Relaxed structures from a DFT study of Al on Hf's site in a stack of amorphous HfO2 and amorphous SiO2 between TiN(001) electrodes with 1.7 more O per nm²

They can include metastable forms and reference structures, such as a clean host or a free molecule. Learned potentials proposed many of the starting structures, and made any amorphous part.

A periodic cell (AlHf34N65O122Si24Ti65), relaxed in r2SCAN:
311
Lattice="10.79 0 0 0 10.79 0 -0.2897 2.055 31.5144" pbc="T T T"
N 6.455 0.288 0.048
N 4.003 1.942 0.049
N 5.608 4.415 0.028
N 0.635 7.719 0.013
N 8.925 9.402 0.037
N 2.316 10.216 0.035
N 8.13 2.738 0.104
Ti 3.557 4.011 0.15
N 9.771 5.276 0.075
Ti 1.074 5.693 0.146
N 7.261 6.878 0.075
N 4.755 8.546 0.069
Ti 4.376 10.626 0.081
Ti 6.035 2.33 0.166
Ti 5.188 6.488 0.151
Ti 2.72 8.139 0.15
Ti 6.494 0.261 2.147
N 8.551 0.685 2.099
Ti 10.619 1.1 2.071
N 1.886 1.515 2.079
Ti 3.937 1.912 2.132
N 6.055 2.338 2.128
Ti 8.188 2.751 2.125
N 10.203 3.177 2.094
Ti 1.446 3.54 2.135
N 3.552 4.001 2.13
N 7.708 4.824 2.111
Ti 9.744 5.25 2.124
N 1.052 5.664 2.12
Ti 3.128 6.074 2.136
N 5.218 6.495 2.131
Ti 7.325 6.919 2.131
N 9.359 7.329 2.102
Ti 0.588 7.76 2.141
N 2.708 8.159 2.121
N 6.884 8.983 2.093
Ti 8.949 9.406 2.112
N 0.224 9.824 2.074
Ti 2.277 10.27 2.126
N 4.388 10.645 2.115
Ti 5.671 4.424 2.167
Ti 4.823 8.583 2.156
N 10.619 1.106 4.234
Ti 6.058 2.337 4.226
N 8.133 2.757 4.248
N 1.476 3.59 4.244
Ti 3.548 4.009 4.231
N 9.781 5.251 4.245
Ti 1.072 5.676 4.217
Ti 5.209 6.496 4.234
N 0.651 7.748 4.24
Ti 2.723 8.15 4.235
N 4.812 8.57 4.246
Ti 6.896 8.99 4.239
N 8.96 9.4 4.228
Ti 0.236 9.821 4.236
N 2.309 10.238 4.238
Ti 4.39 10.653 4.229
N 6.476 11.055 4.238
Ti 8.551 0.693 4.295
Ti 1.896 1.52 4.28
N 3.966 1.932 4.253
Ti 10.195 3.173 4.29
N 5.639 4.419 4.251
Ti 7.72 4.826 4.282
N 3.139 6.083 4.269
N 7.301 6.907 4.252
Ti 9.371 7.321 4.289
N 6.055 2.342 6.346
Ti 5.633 4.432 6.334
N 5.226 6.497 6.346
Ti 0.665 7.752 6.345
Ti 4.826 8.556 6.33
Ti 8.979 9.389 6.342
Ti 2.312 10.233 6.346
N 4.399 10.648 6.349
Ti 6.489 11.038 6.326
N 8.555 0.683 6.365
Ti 10.634 1.088 6.378
N 1.896 1.525 6.376
Ti 3.966 1.957 6.407
Ti 8.124 2.769 6.377
N 10.196 3.174 6.407
Ti 1.463 3.607 6.359
N 3.55 4.019 6.351
N 7.715 4.831 6.385
Ti 9.795 5.258 6.354
N 1.071 5.679 6.383
Ti 3.156 6.082 6.42
Ti 7.296 6.905 6.392
N 9.384 7.323 6.397
N 2.741 8.161 6.372
N 6.901 8.983 6.392
N 0.253 9.817 6.388
Ti 4.428 10.577 8.336
Ti 8.547 0.64 8.416
Ti 1.849 1.533 8.431
Ti 6.061 2.338 8.435
Ti 3.531 4.055 8.419
N 5.619 4.425 8.379
N 9.8 5.244 8.444
Ti 5.221 6.516 8.425
N 4.842 8.597 8.416
N 9.001 9.392 8.424
N 6.463 11.043 8.437
N 3.961 1.927 8.52
Ti 10.213 3.224 8.47
N 1.457 3.626 8.467
Ti 7.706 4.777 8.474
Ti 1.042 5.707 8.499
N 7.315 6.904 8.541
Ti 9.444 7.332 8.477
N 0.675 7.755 8.465
Ti 2.744 8.19 8.496
Ti 6.906 9.052 8.532
Ti 0.292 9.774 8.5
N 2.361 10.248 8.454
N 10.638 1.084 8.561
N 8.129 2.747 8.599
N 3.161 6.099 8.638
O 5.983 2.418 10.405
O 8.601 11.456 10.416
O 7.665 4.766 10.507
O 5.272 6.519 10.489
O 2.892 8.11 10.534
O 0.59 9.911 10.549
O 1.778 1.89 10.638
O 3.251 4.035 10.617
O 9.314 7.154 10.588
O 7.145 8.927 10.563
Hf 3.946 2.046 10.652
O 10.198 3.011 10.701
O 1.11 5.796 10.658
Hf 7.27 6.801 10.723
Hf 3.393 6.159 10.916
Hf 7.912 2.726 10.999
Hf 10.68 0.969 11.148
O 3.93 10.841 11.399
Hf 1.178 3.881 11.481
Hf 2.238 9.653 11.712
Hf 7.883 10.225 11.937
Hf 10.547 6.911 12.077
O 6.843 1.177 12.496
O 9.302 1.192 12.631
O 4.423 2.307 12.577
O 10.563 4.94 12.697
O 1.384 8.015 12.661
O 9.356 9.076 12.738
O 1.157 11.129 12.705
O 2.526 5.372 12.76
O 7.155 6.784 12.803
O 8.03 3.593 12.859
O 5.03 4.902 12.868
O 6.217 9.627 13.059
O 1.761 2.938 13.317
Hf 4.89 11.281 13.319
O 4.112 7.594 13.351
Hf 6.791 4.92 13.731
Hf 3.664 3.746 13.76
Hf 5.938 7.915 14.04
Hf 2.398 6.937 14.085
O 10.171 7.004 14.136
O 3.201 10.212 14.079
Hf 7.945 1.934 14.163
Hf 1.794 1.064 14.529
O 6.23 3.239 14.708
Hf 10.274 4.782 14.699
Hf 9.871 9.042 14.681
O 3.748 1.825 14.836
O 9.807 2.794 14.859
O 8.569 10.779 14.941
O 6.087 11.545 14.966
O 1.368 5.53 15.224
O 5.931 6.209 15.182
O 0.232 10.7 15.234
O 8.359 5.306 15.253
O 1.497 8.385 15.332
O 7.839 8.301 15.433
O 3.996 4.161 15.741
O 5.261 9.057 15.673
Hf 3.308 9.247 16.137
O 1.134 2.173 16.236
Hf 5.237 2.238 16.228
O 3.312 7.001 16.154
Hf 6.996 10.169 16.212
O 7.877 2.105 16.321
Hf 9.935 1.282 16.438
Hf 4.837 5.639 16.736
O 10.007 8.149 16.703
O 2.813 11.016 16.695
O 10.281 5.563 16.836
Hf 8.38 6.692 16.79
Hf 1.03 6.932 16.788
O 6.108 3.804 17.508
O 8.658 10.614 17.533
O 5.928 11.466 17.486
Al 7.966 3.18 17.743
O 6.524 6.665 17.698
O 9.758 2.778 17.853
Hf 2.007 1.663 17.976
O 3.955 2.5 18.049
O 1.29 8.579 18.11
O 6.729 9.182 18.097
O 0.328 11.144 18.081
O 8.422 4.848 18.34
O 3.897 9.002 18.314
Hf 10.088 9.401 18.444
O 1.348 5.907 18.549
Hf -0.149 4.391 18.587
O 4.184 6.189 18.56
O 1.434 3.309 19.029
O 8.961 7.42 18.951
Hf 5.469 7.88 18.986
O 7.356 2.159 19.107
Hf 7.005 10.902 19.18
Hf 5.492 3.041 19.307
Hf 2.356 9.185 19.652
O 2.629 11.307 19.824
Hf 2.717 5.696 19.981
Hf 8.18 5.95 20.076
O 8.863 10.293 20.07
O 5.247 11.944 20.093
O 0.334 9.314 20.375
O 6.804 4.278 20.538
O 4.35 4.478 20.53
O 9.965 4.768 20.534
O 3.006 7.567 20.534
O 6.162 9.352 20.516
O 6.052 6.64 20.565
Si 3.839 11.646 20.855
Si 5.659 5.198 21.235
Si 9.927 10.005 21.27
O 1.538 5.18 21.504
O 4.033 10.206 21.602
O 3.685 2.097 21.887
Si 0.132 4.54 21.915
O 8.222 6.28 22.008
Si 5.598 9.77 21.973
O 10.493 11.318 21.975
O 0.291 2.977 22.297
O 9.267 9.021 22.357
O 6.438 11.069 22.485
O 5.533 5.125 22.825
Si 0.372 1.552 23.023
O 10.2 5.187 23.204
O 5.57 8.679 23.156
O 1.908 11.891 23.306
O 6.466 2.756 23.435
Si 3.309 1.87 23.487
Si 8.766 5.902 23.467
O 0.601 8.373 23.692
Si 9.779 8.592 23.843
Si 6.159 12 23.808
Si 6.28 4.271 24.008
O 3.151 9.148 24.016
O 4.555 11.823 24.11
O 7.721 4.948 24.264
O 9.012 7.26 24.309
O 3.126 3.17 24.428
Si 4.589 8.521 24.437
O 10.454 12.194 24.467
Si 1.741 8.848 24.747
O 4.311 6.966 24.783
O 9.532 9.775 24.904
O 7.059 11.49 25.01
O 5.344 4.218 25.325
O 1.242 10.208 25.443
Si -0.226 10.9 25.469
Si 3.802 3.886 25.744
O 1.977 7.663 25.828
O 5.14 9.161 25.824
O 2.942 5.213 26.074
Si 3.303 6.762 26.063
Si 7.174 11.586 26.637
O 7.899 2.207 26.939
O 10.275 11.322 26.966
O 3.756 3.086 27.13
O 7.887 10.213 27.12
O 5.649 11.724 27.177
O 4.06 7.335 27.386
Si 4.959 8.7 27.402
O 8.264 4.81 27.585
O 8.73 7.503 27.599
O 1.728 12.405 27.649
O 10.218 2.995 27.806
Si 8.619 3.259 27.958
Si 0.148 12.349 28.036
O 6.368 8.453 28.108
Si 7.952 8.886 28.085
O 4.213 9.868 28.268
Si 2.858 2.519 28.369
Si 8.594 6.127 28.518
Si 5.04 11.255 28.602
O 3.969 12.371 29.2
O 2.14 3.504 29.402
O 9.862 5.647 29.431
O 8.71 9.299 29.449
O 8.142 2.907 29.459
O -0.051 11.805 29.515
O 7.405 6.508 29.556
O 6.278 11.043 29.575
Ti 8.22 2.771 31.28
Ti 1.68 3.578 31.273
Ti 9.963 5.274 31.255
Ti 9.017 9.355 31.258
Ti 7.365 6.847 31.368
Ti 6.573 11.062 31.433
Ti -0.06 11.84 31.359
N 10.341 3.194 31.509
N 1.205 5.644 31.502
N 2.843 8.134 31.502

A periodic cell (Hf35N65O122Si24Ti65), relaxed in r2SCAN:
311
Lattice="10.79 0 0 0 10.79 0 -0.2897 2.055 31.5144" pbc="T T T"
N 6.378 0.287 0.046
N 5.53 4.411 0.02
N 0.56 7.718 0.008
N 8.855 9.406 0.035
N 2.238 10.219 0.036
N 3.925 1.938 0.051
N 8.051 2.735 0.104
Ti 3.48 4.009 0.144
N 9.694 5.27 0.074
Ti 0.996 5.688 0.137
Ti 5.111 6.486 0.144
N 7.18 6.874 0.068
Ti 2.639 8.136 0.143
N 4.679 8.545 0.058
Ti 4.306 10.623 0.079
Ti 5.955 2.325 0.166
Ti 6.408 0.258 2.144
N 8.468 0.682 2.1
Ti 10.542 1.092 2.078
N 1.806 1.509 2.083
Ti 3.855 1.9 2.132
N 5.972 2.333 2.129
Ti 8.103 2.743 2.118
N 10.122 3.17 2.085
Ti 1.365 3.532 2.129
N 3.47 3.996 2.12
N 7.625 4.819 2.104
Ti 9.66 5.242 2.122
N 0.971 5.66 2.107
Ti 3.048 6.073 2.125
N 5.136 6.492 2.12
Ti 7.239 6.916 2.12
N 9.278 7.327 2.089
Ti 0.513 7.767 2.136
N 2.627 8.158 2.116
N 6.803 8.981 2.092
Ti 8.868 9.405 2.11
N 0.146 9.821 2.072
Ti 2.2 10.267 2.112
N 4.305 10.64 2.12
Ti 5.59 4.419 2.162
Ti 4.736 8.583 2.152
N 10.531 1.1 4.234
Ti 5.966 2.326 4.221
N 8.042 2.751 4.247
N 1.388 3.581 4.229
Ti 3.459 3.999 4.223
N 5.55 4.413 4.239
N 9.692 5.245 4.228
Ti 0.987 5.669 4.207
N 3.054 6.078 4.248
Ti 5.124 6.492 4.216
N 7.213 6.902 4.242
N 0.563 7.745 4.225
Ti 2.635 8.153 4.23
N 4.727 8.567 4.243
Ti 6.811 8.989 4.23
N 8.871 9.398 4.219
Ti 4.302 10.646 4.244
N 6.387 11.049 4.244
Ti 8.457 0.685 4.294
Ti 1.813 1.508 4.292
N 3.878 1.924 4.256
Ti 10.108 3.162 4.277
Ti 7.63 4.821 4.269
Ti 9.283 7.319 4.265
Ti 0.149 9.822 4.251
N 2.223 10.235 4.257
N 5.957 2.332 6.344
Ti 1.363 3.592 6.34
N 3.458 4.006 6.325
Ti 5.548 4.419 6.314
Ti 9.688 5.249 6.318
N 0.976 5.67 6.347
N 5.138 6.491 6.324
Ti 0.569 7.748 6.319
N 2.651 8.158 6.341
Ti 4.742 8.562 6.328
Ti 8.883 9.388 6.328
Ti 6.386 11.033 6.344
N 8.454 0.677 6.375
Ti 10.532 1.087 6.37
N 1.801 1.514 6.381
Ti 3.876 1.936 6.412
Ti 8.024 2.76 6.389
N 10.097 3.167 6.388
N 7.619 4.825 6.365
Ti 3.075 6.083 6.393
Ti 7.197 6.898 6.385
N 9.288 7.317 6.375
N 6.81 8.979 6.389
N 0.155 9.814 6.376
Ti 2.224 10.226 6.406
N 4.306 10.638 6.369
Ti 8.427 0.639 8.437
Ti 1.751 1.564 8.437
Ti 5.933 2.343 8.424
Ti 10.107 3.221 8.439
N 1.351 3.622 8.45
Ti 3.442 4.026 8.373
N 5.523 4.417 8.365
Ti 7.609 4.78 8.447
N 9.697 5.236 8.409
Ti 0.923 5.691 8.435
Ti 5.161 6.503 8.396
N 0.576 7.745 8.431
Ti 2.66 8.154 8.417
N 4.767 8.577 8.401
N 8.892 9.385 8.409
Ti 4.37 10.572 8.384
N 3.856 1.919 8.536
N 3.067 6.082 8.526
N 7.227 6.895 8.538
Ti 9.341 7.309 8.46
Ti 6.84 9.035 8.537
Ti 0.124 9.756 8.459
N 6.371 11.041 8.469
N 10.53 1.097 8.55
N 8.018 2.741 8.604
N 2.266 10.226 8.701
O 2.902 8.072 10.441
O 5.835 2.477 10.47
O 7.579 4.764 10.493
O 5.192 6.452 10.527
O 9.235 7.109 10.53
O 0.195 9.891 10.477
O 8.516 11.472 10.485
O 1.669 1.907 10.594
O 3.13 4.02 10.563
O 1.014 5.806 10.562
O 7.146 8.9 10.598
Hf 3.856 2.095 10.683
O 10.087 3.041 10.679
Hf 3.261 6.11 10.682
Hf 7.182 6.788 10.723
Hf 7.776 2.761 10.918
Hf 2.157 9.793 11.037
Hf 10.591 0.996 11.087
O 3.965 10.838 11.211
Hf 1.027 3.936 11.385
Hf 10.483 7.063 12.024
Hf 7.908 10.137 12.027
O 1.381 8.181 12.387
O 6.817 1.136 12.471
O 1.313 11.093 12.496
O 10.491 5.041 12.618
O 2.635 5.509 12.622
O 9.434 1.093 12.719
O 3.874 2.15 12.738
O 9.372 8.807 12.736
O 7.973 3.473 12.838
O 7.154 6.663 12.834
O 6.108 9.508 12.93
O 5.094 4.476 13.144
Hf 4.926 11.19 13.19
O 1.402 3.144 13.429
Hf 6.847 4.84 13.805
Hf 2.31 7.17 13.841
O 4.162 7.718 13.847
Hf 3.389 3.914 13.959
Hf 8.05 1.754 14.088
O 10.494 6.978 14.179
Hf 6.129 7.915 14.175
Hf 1.828 1.061 14.296
O 3.346 10.381 14.265
O 8.217 10.405 14.398
Hf 10.64 4.744 14.611
Hf 9.815 8.987 14.749
O 5.948 11.639 14.935
O 9.673 2.948 15.045
O 1.793 5.487 15.033
O 0.201 10.73 14.997
O 3.51 2.098 15.087
O 6.769 3.242 15.169
O 6.063 6.166 15.218
O 1.73 8.386 15.384
O 8.553 5.202 15.473
O 8.001 8.122 15.464
O 4.207 4.266 15.811
O 5.524 9.093 15.777
Hf 3.533 9.219 16.083
O 8.19 1.463 16.227
O 1.266 2.024 16.216
Hf 5.108 2.301 16.26
Hf 7.129 10.329 16.262
O 3.479 7.054 16.514
Hf 10.248 1.125 16.553
O -0.053 5.331 16.742
O 10.317 7.91 16.691
Hf 8.214 3.517 16.756
Hf 1.401 6.822 16.812
Hf 5.004 5.741 16.861
Hf 8.626 6.727 16.898
O 9.177 10.113 16.938
O 3.127 10.878 16.955
O 6.225 3.915 17.513
O 6.086 11.611 17.527
O 9.87 2.789 17.725
O 6.722 6.789 17.694
Hf 2.237 1.588 17.977
O 4.092 2.561 18.103
O 0.501 11.076 18.115
O 1.47 8.466 18.189
O 6.985 9.36 18.156
O 8.665 4.981 18.257
Hf 10.304 9.229 18.4
O 4.136 8.999 18.533
Hf 0.062 4.309 18.59
O 1.607 5.792 18.619
O 4.47 6.234 18.759
O 9.133 7.473 18.98
O 1.487 3.118 19.065
Hf 5.741 7.954 19.062
O 7.529 2.136 19.197
Hf 5.812 3.089 19.312
Hf 7.026 11.006 19.34
Hf 2.521 9.187 19.718
O 8.999 10.342 19.922
O 2.719 11.331 19.87
Hf 2.943 5.741 20.105
Hf 8.409 5.94 20.12
O 5.317 12.022 20.143
O 0.448 9.312 20.383
O 10.154 4.794 20.542
O 7.033 4.334 20.555
O 4.576 4.495 20.624
O 6.305 6.689 20.625
O 6.296 9.396 20.616
O 3.056 7.592 20.702
Si 3.911 11.713 20.896
Si 10.009 10.041 21.184
Si 5.878 5.247 21.28
O 1.725 5.12 21.564
O 4.126 10.264 21.636
O 3.728 2.15 21.931
O 10.565 11.332 21.942
Si 0.291 4.542 21.95
O 8.41 6.243 22.04
Si 5.673 9.825 22.043
O 0.366 2.973 22.296
O 9.292 9.075 22.274
O 6.516 11.137 22.516
O 5.747 5.203 22.872
Si 0.433 1.548 23.013
O 10.369 5.196 23.249
O 5.632 8.743 23.226
O 1.966 11.901 23.344
Si 3.357 1.902 23.52
O 6.56 2.8 23.503
Si 8.925 5.895 23.518
O 0.643 8.474 23.614
Si 9.816 8.655 23.765
Si 6.218 12.048 23.848
O 3.186 9.207 24.035
Si 6.407 4.318 24.079
O 4.615 11.865 24.134
O 7.875 4.955 24.335
O 9.123 7.301 24.287
O 10.485 12.214 24.442
O 3.184 3.204 24.454
Si 4.614 8.571 24.474
Si 1.756 8.892 24.721
O 4.334 7.012 24.795
O 9.537 9.817 24.845
O 7.087 11.486 25.046
O 5.406 4.271 25.356
O 1.238 10.22 25.463
Si -0.226 10.925 25.45
Si 3.857 3.926 25.764
O 1.961 7.667 25.765
O 5.141 9.202 25.869
Si 3.296 6.796 26.049
O 2.974 5.242 26.072
Si 7.161 11.586 26.671
O 10.25 11.359 26.939
O 7.874 2.213 26.961
O 7.87 10.211 27.148
O 3.767 3.127 27.151
O 5.628 11.734 27.188
O 4.009 7.378 27.392
Si 4.922 8.732 27.435
O 8.211 4.814 27.588
O 8.672 7.502 27.61
O 1.703 12.449 27.63
O 10.184 3.019 27.825
Si 8.583 3.271 27.976
Si 0.123 12.374 28.023
Si 7.91 8.887 28.111
O 6.321 8.475 28.156
O 4.165 9.899 28.288
Si 2.832 2.556 28.364
Si 8.534 6.126 28.526
Si 5.001 11.282 28.612
O 3.929 12.399 29.206
O 2.092 3.526 29.397
O 9.798 5.644 29.44
O 8.091 2.915 29.469
O 8.672 9.293 29.471
O -0.083 11.806 29.495
O 7.337 6.501 29.556
O 6.238 11.062 29.581
Ti 8.145 2.766 31.288
Ti 1.608 3.577 31.265
Ti 9.886 5.267 31.265
Ti 8.951 9.35 31.284
Ti -0.138 11.847 31.34
Ti 7.286 6.844 31.365
Ti 6.5 11.06 31.442
N 10.268 3.185 31.506
N 1.128 5.639 31.503
N 2.763 8.13 31.491

A periodic cell (AlHf34N65O122Si24Ti65), relaxed in HSE06:
311
Lattice="10.79 0 0 0 10.79 0 -0.2897 2.055 31.5144" pbc="T T T"
N 10.626 1.151 0.036
N 1.489 3.575 0.032
N 6.439 0.283 0.073
N 3.982 1.942 0.07
N 8.112 2.748 0.145
N 5.598 4.424 0.062
N 9.758 5.288 0.124
N 7.253 6.859 0.137
N 0.622 7.724 0.051
N 4.732 8.542 0.112
N 8.916 9.399 0.067
N 2.311 10.229 0.08
Ti 4.367 10.62 0.133
Ti 6.018 2.301 0.211
Ti 3.537 4.023 0.19
Ti 1.096 5.716 0.193
Ti 5.124 6.496 0.194
Ti 2.702 8.124 0.19
N 8.534 0.688 2.119
Ti 10.628 1.085 2.102
N 1.874 1.517 2.099
Ti 3.904 1.914 2.144
Ti 8.202 2.75 2.139
N 10.19 3.181 2.099
N 7.697 4.813 2.126
Ti 9.698 5.264 2.149
N 1.034 5.662 2.141
Ti 3.12 6.061 2.123
Ti 7.312 6.913 2.141
N 9.352 7.333 2.12
N 2.69 8.161 2.135
N 6.87 8.989 2.095
N 0.206 9.823 2.075
N 4.384 10.642 2.136
Ti 6.472 0.277 2.175
N 6.042 2.341 2.15
Ti 1.421 3.508 2.181
N 3.539 3.998 2.151
Ti 5.683 4.43 2.206
N 5.205 6.494 2.152
Ti 0.566 7.779 2.189
Ti 4.837 8.575 2.197
Ti 8.914 9.394 2.155
Ti 2.272 10.303 2.156
N 10.605 1.109 4.236
Ti 6.043 2.301 4.212
N 8.119 2.764 4.239
N 1.469 3.591 4.24
Ti 3.541 4.025 4.224
N 9.768 5.243 4.237
Ti 1.1 5.706 4.207
Ti 5.146 6.509 4.224
N 7.287 6.904 4.25
N 0.628 7.75 4.234
N 4.792 8.572 4.248
Ti 6.903 9.015 4.23
N 8.954 9.401 4.232
Ti 0.199 9.796 4.21
N 2.295 10.236 4.239
Ti 4.413 10.661 4.227
N 6.464 11.043 4.24
Ti 8.493 0.723 4.335
Ti 1.905 1.516 4.308
N 3.948 1.934 4.26
Ti 10.181 3.196 4.303
N 5.614 4.42 4.255
Ti 7.675 4.791 4.303
N 3.134 6.084 4.278
Ti 9.392 7.287 4.331
Ti 2.679 8.126 4.262
N 6.043 2.337 6.338
Ti 1.429 3.561 6.312
N 3.537 4.019 6.33
Ti 5.645 4.456 6.297
Ti 9.753 5.268 6.319
N 5.21 6.496 6.324
Ti 0.655 7.775 6.29
Ti 4.834 8.538 6.292
Ti 8.945 9.368 6.316
Ti 2.285 10.283 6.309
N 4.384 10.648 6.337
Ti 6.476 11.037 6.304
N 8.547 0.678 6.353
Ti 10.648 1.077 6.363
N 1.883 1.531 6.364
Ti 3.92 1.977 6.416
Ti 8.125 2.773 6.366
N 10.176 3.176 6.408
N 7.702 4.829 6.388
N 1.055 5.682 6.373
Ti 7.247 6.897 6.387
N 9.365 7.32 6.399
N 2.731 8.162 6.359
N 6.89 8.988 6.396
N 0.231 9.81 6.395
Ti 3.185 6.058 6.451
Ti 4.453 10.579 8.291
Ti 8.492 0.674 8.372
Ti 1.856 1.511 8.389
Ti 6.037 2.303 8.415
Ti 10.213 3.274 8.433
N 1.442 3.626 8.429
Ti 3.529 4.045 8.386
N 5.601 4.429 8.352
Ti 7.657 4.729 8.443
N 9.784 5.234 8.421
Ti 5.18 6.53 8.397
Ti 9.465 7.293 8.431
N 0.659 7.763 8.436
Ti 2.685 8.209 8.434
N 4.835 8.601 8.37
N 8.995 9.392 8.395
N 2.351 10.252 8.407
N 6.448 11.038 8.426
N 10.636 1.074 8.53
N 3.948 1.916 8.503
Ti 1.049 5.717 8.45
N 7.297 6.901 8.511
Ti 6.913 9.081 8.531
Ti 0.221 9.754 8.492
N 8.122 2.751 8.579
N 3.141 6.107 8.602
O 5.975 2.404 10.368
O 8.587 11.462 10.375
O 7.639 4.759 10.46
O 5.242 6.529 10.468
O 2.867 8.136 10.467
O 7.139 8.929 10.514
O 0.568 9.915 10.491
O 1.764 1.895 10.603
Hf 3.93 2.053 10.627
O 3.238 4.035 10.573
O 1.084 5.793 10.609
O 9.294 7.141 10.555
O 10.192 3.02 10.657
Hf 7.244 6.786 10.682
Hf 3.337 6.168 10.793
Hf 7.9 2.722 10.977
Hf 10.666 0.982 11.084
O 3.915 10.852 11.382
Hf 1.176 3.884 11.452
Hf 2.225 9.668 11.662
Hf 7.881 10.235 11.907
Hf 10.536 6.912 12.04
O 6.843 1.181 12.479
O 9.29 1.191 12.578
O 4.415 2.316 12.551
O 1.391 8.015 12.604
O 10.575 4.948 12.672
O 2.546 5.39 12.7
O 9.336 9.078 12.721
O 1.147 11.131 12.651
O 8.027 3.593 12.83
O 7.152 6.775 12.773
O 5.051 4.892 12.912
O 6.219 9.631 13.025
O 1.76 2.944 13.278
Hf 4.901 11.295 13.297
O 4.118 7.649 13.461
Hf 3.66 3.755 13.741
Hf 6.811 4.922 13.738
Hf 2.389 6.941 14.043
Hf 5.983 7.927 14.041
Hf 7.963 1.938 14.148
O 10.198 7.011 14.099
O 3.202 10.241 14.058
Hf 1.794 1.061 14.483
O 6.287 3.23 14.717
Hf 10.294 4.787 14.678
Hf 9.865 9.04 14.664
O 3.75 1.84 14.812
O 9.821 2.797 14.835
O 8.581 10.786 14.93
O 6.089 11.548 14.954
O 8.395 5.319 15.237
O 1.39 5.529 15.192
O 5.971 6.222 15.187
O 0.241 10.694 15.194
O 1.522 8.376 15.314
O 7.86 8.314 15.425
O 4.038 4.164 15.722
O 5.3 9.073 15.668
Hf 3.341 9.239 16.082
O 1.153 2.142 16.212
Hf 5.244 2.248 16.209
O 3.313 6.992 16.167
Hf 7.013 10.195 16.217
O 7.913 2.079 16.313
Hf 9.956 1.271 16.422
Hf 4.851 5.653 16.723
O 10.026 8.14 16.685
O 2.848 10.987 16.691
O 10.315 5.556 16.821
Hf 8.405 6.688 16.791
Hf 1.067 6.924 16.777
O 6.132 3.794 17.496
O 8.678 10.603 17.532
O 5.957 11.488 17.486
Al 7.986 3.163 17.73
O 6.542 6.675 17.696
O 9.774 2.77 17.832
Hf 2.031 1.636 17.951
O 3.973 2.5 18.035
O 1.281 8.547 18.12
O 6.732 9.2 18.105
O 0.35 11.122 18.057
O 8.447 4.841 18.323
O 3.906 8.977 18.303
Hf 10.1 9.387 18.441
O 1.386 5.873 18.532
Hf -0.124 4.374 18.572
O 4.216 6.177 18.564
O 8.975 7.406 18.931
O 1.434 3.267 18.999
Hf 5.486 7.881 18.987
O 7.374 2.161 19.105
Hf 7.023 10.907 19.186
Hf 5.51 3.041 19.29
Hf 2.371 9.18 19.628
O 2.665 11.294 19.819
Hf 2.742 5.7 19.979
Hf 8.2 5.934 20.065
O 8.884 10.294 20.075
O 5.266 11.955 20.105
O 0.349 9.322 20.366
O 6.822 4.28 20.522
O 4.373 4.478 20.531
O 9.984 4.764 20.521
O 3.014 7.57 20.526
O 6.177 9.363 20.534
O 6.073 6.636 20.564
Si 3.86 11.644 20.863
Si 5.684 5.194 21.232
Si 9.953 10.014 21.27
O 1.552 5.155 21.485
O 4.057 10.217 21.623
O 3.687 2.091 21.895
Si 0.142 4.538 21.907
O 8.234 6.268 21.996
Si 5.615 9.778 21.993
O 10.528 11.318 21.979
O 0.266 2.981 22.315
O 9.307 9.033 22.365
O 6.458 11.066 22.524
O 5.561 5.108 22.821
Si 0.375 1.559 23.039
O 10.22 5.209 23.189
O 5.572 8.686 23.175
O 1.913 11.925 23.338
Si 3.323 1.883 23.497
O 6.495 2.752 23.468
Si 8.78 5.907 23.456
O 0.615 8.363 23.725
Si 6.174 12.001 23.84
Si 9.797 8.595 23.854
Si 6.301 4.271 24.018
O 3.157 9.148 24.042
O 4.568 11.839 24.121
O 7.741 4.953 24.261
O 9.016 7.266 24.297
O 3.154 3.183 24.436
Si 4.595 8.522 24.455
O 10.454 12.18 24.477
O 4.317 6.969 24.798
Si 1.751 8.845 24.776
O 9.548 9.768 24.924
O 7.059 11.498 25.057
O 5.361 4.226 25.334
O 1.251 10.205 25.464
Si -0.215 10.897 25.488
Si 3.821 3.89 25.758
O 5.144 9.155 25.843
O 1.993 7.664 25.857
O 2.961 5.215 26.091
Si 3.318 6.763 26.081
Si 7.184 11.583 26.683
O 7.9 2.203 26.998
O 10.291 11.325 26.984
O 3.754 3.087 27.142
O 7.904 10.214 27.169
O 5.664 11.71 27.226
O 4.076 7.329 27.402
Si 4.969 8.695 27.419
O 8.275 4.808 27.647
O 8.744 7.498 27.659
O 1.726 12.408 27.682
O 10.214 2.983 27.86
Si 8.62 3.255 28.014
O 6.378 8.447 28.12
Si 7.957 8.882 28.125
Si 0.151 12.34 28.075
O 4.222 9.854 28.29
Si 2.865 2.517 28.386
Si 8.601 6.125 28.576
Si 5.037 11.241 28.639
O 3.965 12.362 29.215
O 2.149 3.495 29.429
O 8.139 2.912 29.513
O 9.857 5.653 29.503
O 8.696 9.289 29.502
O 7.402 6.51 29.603
O 6.255 11.028 29.633
O -0.043 11.797 29.556
Ti 8.203 2.775 31.324
Ti 1.702 3.577 31.282
Ti 9.972 5.273 31.313
Ti 9.025 9.341 31.293
Ti 7.323 6.829 31.397
Ti -0.089 11.827 31.399
N 2.835 8.138 31.483
Ti 6.579 11.107 31.473
